Formula  Theory  Result
C2/m CuAl(001) on Cmce Ba2PdF6(100)  r²SCAN+rVV10  smallest cross-interface atomic separation 1.74 Å; interfacial dipole shift -0.0959 eV
P63/mmc Co(0001) on C2221 BaNb2O6(001)  r²SCAN+rVV10  smallest cross-interface atomic separation 1.93 Å; interfacial dipole shift 0.401 eV
Pm-3m Sr3SnO(110) on F-43m BN(110)  r²SCAN+rVV10  smallest cross-interface atomic separation 2.74 Å; interfacial dipole shift -1.75 eV
cubic Sc₃InN(100) on an orthorhombic ScAlN₂(010) [wurtzite (10-10)] substrate  r²SCAN+rVV10  smallest cross-interface atomic separation 2.13 Å; interfacial dipole shift 1.73 eV
bcc Mo(110) on a trigonal SrMg₂Sb₂(0001) substrate  r²SCAN+rVV10  smallest cross-interface atomic separation 2.67 Å; interfacial dipole shift 1.77 eV
P6/mmm TiB2(0001) on Pmn21 Cu2MgSiS4(010), fit 2  r²SCAN+rVV10  smallest cross-interface atomic separation 2.32 Å; interfacial dipole shift 0.392 eV
hexagonal WC(101̄0) on a tetragonal InGaSb₂(001) [zincblende (100)] substrate  r²SCAN+rVV10  smallest cross-interface atomic separation 2.13 Å; interfacial dipole shift 1.10 eV
cubic FeCo(110) on a cubic InP(110) substrate  r²SCAN+rVV10  smallest cross-interface atomic separation 2.32 Å; interfacial dipole shift 0.546 eV
cubic MgAu(110) on a cubic Y₂O₃(110) substrate  r²SCAN+rVV10  smallest cross-interface atomic separation 1.94 Å; interfacial dipole shift 1.94 eV
hexagonal Sr(0001) on an α-Zn₂SiO₄(123̄1̄) substrate, fit 2  r²SCAN+rVV10  smallest cross-interface atomic separation 2.34 Å; interfacial dipole shift -1.04 eV
cubic CdSe(111)A on a rhombohedral B(101̄1) substrate  r²SCAN+rVV10  smallest cross-interface atomic separation 2.06 Å; interfacial dipole shift -0.730 eV
fcc Ag(110) on a tetragonal RbN₃(100) substrate, fit 3  r²SCAN+rVV10  smallest cross-interface atomic separation 2.50 Å; interfacial dipole shift 1.25 eV
cubic Na₂S(111) on a cubic Si(111) substrate  r²SCAN+rVV10  smallest cross-interface atomic separation 2.24 Å
P63/mmc C(0001) on P21/c As2S3(010)  r²SCAN+rVV10  smallest cross-interface atomic separation 3.30 Å; interfacial dipole shift -0.174 eV
α-Pt₂Si(101) on a rhombohedral AlF₃(011̄2) substrate  r²SCAN+rVV10  smallest cross-interface atomic separation 2.52 Å; interfacial dipole shift -0.0304 eV
Fm-3m Cu(100) on P4/nmm LaOF(001)  r²SCAN+rVV10  smallest cross-interface atomic separation 2.05 Å; interfacial dipole shift -0.200 eV
monoclinic Nb₂Se(001) on a rhombohedral RbSmS₂(0001) substrate  r²SCAN+rVV10  smallest cross-interface atomic separation 3.28 Å; interfacial dipole shift 1.65 eV
B2 TbMg(111) on a tetragonal CsN₃(110) substrate  r²SCAN+rVV10  smallest cross-interface atomic separation 2.32 Å; interfacial dipole shift 3.16 eV
fcc Ag(111) on a brownmillerite-type Ca₂Al₂O₅(010) substrate  r²SCAN+rVV10  smallest cross-interface atomic separation 2.26 Å; interfacial dipole shift 0.570 eV
rhombohedral PdCoO₂(011̄2) on a scheelite CaWO₄(112) substrate  r²SCAN+rVV10  smallest cross-interface atomic separation 1.85 Å; interfacial dipole shift 0.194 eV
Im-3m Ta(111) on P-421m BaTe3(101), fit 2  r²SCAN+rVV10  smallest cross-interface atomic separation 2.83 Å; interfacial dipole shift -0.247 eV
cubic Fe(100) on a cubic MgAl₂O₄(100) substrate, fit 2  r²SCAN+rVV10  smallest cross-interface atomic separation 1.88 Å
cubic ZnS(110) on a tetragonal AgLaOS(001) substrate  r²SCAN+rVV10  smallest cross-interface atomic separation 2.37 Å; interfacial dipole shift 0.879 eV
I4/mcm Zr2Ni(101) on P212121 As2O5(101)  r²SCAN+rVV10  smallest cross-interface atomic separation 1.83 Å; interfacial dipole shift -2.04 eV